| compound | space group | system | functional | remark | result |
|---|---|---|---|---|---|
| gas-phase dissociative electron attachment e⁻ + InMe3(PH3) → InMe2(PH3)⁻ (as loosely held pieces) + CH3 | - | - | PBE0-D3(BJ)//ωB97X-D3(BJ) | not checked against measurements | thermochemical threshold Eth(0 K) 1.63 eV |
| Mo | Im-3m | randomly placed interstitial H atoms, 12.0 per 100 lattice sites | DFT (PBEsol) | - | minimum H–H nearest-neighbor distance 2.16 angstrom; minimum H–Mo nearest-neighbor distance 1.81 angstrom; minimum Mo–Mo nearest-neighbor distance 2.57 angstrom |
| C54 TiSi2(001) / 7 atomic planes of N-terminated rock-salt TaN(111) / C54 TiSi2(001) junction | - | layers given bottom to top with 3, 7 and 3 surface cells, strained no more than 0.4%, close-packed directions each rotated from the preceding crystal's by 18° then 18°, cell chosen with a < b < c | PBEsol + Landauer transport | the same calculation in r2SCAN missed its lab check on sharp joins of pure metals; an idealized interface | RA 3.54 fΩ m²; mean probability of electron backscattering at the interface 65.6 %; Landauer conductance per unit area 0.1853 ×10¹⁵ S/m² |
| wz-Al₀.₆₇Sc₀.₃₃N alloyed with P at an anion fraction of 2.08% | - | fully relaxed, single Al₃₂Sc₁₆PN₄₇ SQS | DFT-LDA | - | static dielectric constant perpendicular to c at fixed strain 10.06; κ33 (static, fixed strain) 14.27 |
| α-cristobalite SiO₂(101) with a single-silanol density of 4.9 × 10^14 cm⁻² | - | etch step (*CH2)(*O)2SiF + CH3F(g) → (*O)2SiF2 + *CH2(CH3) (CH3F breaking the Si-C back bond; CH2 in place of one of the site's O neighbours), 1.63 nm² slab cell | r2SCAN+rVV10 | this method missed its lab check on barriers; the product probably lies well above its usual form | reverse activation barrier, Ea,rev 3.91 eV |
| reactant complex of the gas-phase reaction HfCp2Cl2 + SiH3OH → Hf(OSiH3)Cp2Cl + HCl | - | singlet; second reactant: a molecular model of a lone silanol, in its smallest model; surface modeled: silica | ωB97X-D3(BJ) | - | distance between the H and Cl atoms that become bonded in the reaction 2.24 angstrom; Mayer bond order of the H–Cl bond formed in the reaction 0.10 |
| Si2N2O | Cmc21 | O on N's site next to a vacancy of Si, in its lowest form at each charge | hybrid DFT (HSE06) | not checked against measurements | P_min (q = -1, EF at VBM), lowest principal value of the elastic dipole tensor Pij (P > 0 for expansion) -28.9 eV; intermediate principal value of the force dipole tensor (elastic dipole, positive for dilation of the crystal) in the -1 charge state, EF at the valence band top 0.7 eV; P1 in the -1 charge state for EF = Ev (elastic dipole principal values ordered P1 ≥ P2 ≥ P3, positive for dilatation of the crystal) 3.5 eV |
| non-crystalline In–Ga–Zn oxide with [In]:[Ga]:[Zn] = 3:1:1 | - | O atom (bonded to 1 In and 3 Zn; 2.67 Å from the defect) at an O vacancy (charge +2; the missing O was bonded to 1 In and 3 Zn; nearest metals Zn at 2.2 Å, Zn at 2.6 Å, In at 2.7 Å, Zn at 2.7 Å and Zn at 3.3 Å) | DFT (r2SCAN) | not checked against measurements; a learned potential made the glass; without the cell's charged background, about 0.2 eV higher per unit of positive charge; with the core hole its sign may differ | ΔEB(O 1s, initial state) with respect to the pristine-film O average 0.15 eV; initial-state ΔBE(O 1s) vs. the same atom without the defect 0.33 eV |
| electron-impact dissociative attachment of NbCl₄ gas forming NbCl₃ and Cl⁻ | - | - | PBE0-D3(BJ)//ωB97X-D3(BJ) | not checked against measurements | thermochemical threshold Eth(0 K) 0.60 eV |
| monoclinic gallium oxide | - | Hf_Ga-N_O associate, charge 0, at a 4-fold site of O and a 6-fold site of Ga, C1 symmetry, local vibrational mode: the only one, mainly a stretch of Ga-N | DFT (r2SCAN) | its lab check passed, but had no case like this; may lie within the host's longitudinal optical band | harmonic frequency 841 cm-1; harmonic wavenumber after ¹⁴N → ¹⁵N isotopic substitution at the defect N atom 823 cm-1; harmonic frequency with ¹⁸O substituted for ¹⁶O at a nearby O site 837 cm-1 |
| an O vacancy in amorphous InGaZnO4 (cooled at 3 K/ps) | - | 168-atom sample no. 7 | HISS + transition-state theory with r2SCAN prefactors | a learned potential made the glass; not checked against measurements | activation energy of the defect diffusion coefficient, charge +2, 100–400 °C 1.71 eV; log10 D0 (cm²/s), q = +2, 100–400 °C -1.4 |
| Si₃₆F₈O₆₈ model of FSG (SiOF) containing 7 atom % F | - | reaction Si-O + H2 → Si-H + H-O of one molecule with one Si-O bond, for one 1.62 Å bond between the attacked Si (bound to 1 F, 3 O) and the leaving O (bound to 2 Si, bond angle 122°), selected for a low-energy transition state | r2SCAN+rVV10 | this method missed its lab check on reaction energies; the glass is a bond-switching model | Gibbs free energy of reaction at 25 °C with each gas at 1 bar 1.66 eV; Gibbs free energy of reaction at 400 °C with each gas at 1 bar 2.12 eV; Gibbs free energy of reaction at 900 °C with each gas at 1 bar 2.73 eV |
| PF₃⁺ + Pt(PF₃) + 2e⁻ fragmentation channel of gas-phase Pt(PF₃)₂ under electron impact | - | - | B2GP-PLYP-D3(BJ)//ωB97X-D3(BJ) | not checked against measurements | thermochemical threshold Eth(0 K) 13.21 eV |
| substitutional N on the O site in amorphous In-Zn-O (In:Zn = 5:1) | - | O site originally coordinated by Zn (2.07 Å) and three In (2.16, 2.19 and 2.33 Å) | HSE06 (relaxed in HSE06) | a learned potential made the glass; not checked against measurements, and a related check on crystals missed; one site in one model | (0/-1) charge transition level below the CBM 0.86 eV; (0/-1) charge transition level above the VBM 1.14 eV |
| WAl5 | P6322 | (10-11) surface, outer planes as cut: Al/Al/Al/Al at depths of 0.0/0.3/0.6/1.0 Å, number 3 by rising energy of 3 such terminations, which differ deeper down | RPBE//rev-vdW-DF2 | not checked against measurements | E_vac − EF 4.13 eV |
| the gas-phase addition MoO2F2 + H2 → MoH(O)(OH)F2 | - | - | ωB97X-D3(BJ) | - | ΔS of reaction at 1 bar and 298 K -104.2 J/(mol K); ΣZPE(products) − ΣZPE(reactants) 21.7 kJ/mol |